DFT results

Task: estimate the r²SCAN+U result for MgFeGe(PO4)3 [R3c, No. 161].
Answer: calculated smallest direct gap 3.28 eV and calculated E_gap with SO coupling 3.26 eV

Q: What does r2SCAN meta-GGA give for Mg2Zn2GaAsSe4 [R3m]?
A: The volume is 24 Å³/atom.

Q: What does r²SCAN+rVV10 give for NaAg3Ti2Se6 [P1]?
A: The calculated bandgap is 0.6 eV.

Q: What does r2SCAN meta-GGA give for a (110)-oriented La2Sn2O7 pyrochlore surface?
A: The surface energy is 1.9 J/m².

Task: estimate the r²SCAN+U result for LaMoO3 (lanthanum molybdenum oxide) [Pnma, No. 62] (gap: HSE06, wavelength: 589, thickness: 500).
Answer: calculated Kane parameter Ep for the transition across the lowest direct bandgap 0.04 eV

Q: What does r2SCAN meta-GGA give for Sc6O5N [P-3m1]?
A: The volume is 11 Å³/atom.

Task: estimate the r²SCAN+U result for the (001) surface of KCoMn2O6 (potassium cobalt manganese oxide) [Cmcm, No. 63].
Answer: valence band maximum below the vacuum level 3.7 eV

Q: What does HSE06 with spin-orbit coupling where it matters, averaged at 300 K, over all directions give for CaHfS3 (calcium hafnium sulfide) [Pnma, No. 62] (carriers: holes)?
A: The average hole effective mass (HSE06) is 0.47 mₑ.